Calculated properties

1. tetragonal RhPtAl₂ in P4/mmm, no. 123, (001)-plane biaxial strain: -2.25%: DFT-r2SCAN theoretical VBM–CBM gap 0.00 eV
2. hexagonal La₂AlAs₃ in P-6m2, no. 187, at 0.5 GPa: DFT-PBE density of states within about 0.2 eV of the Fermi energy 0.438 states/eV per atom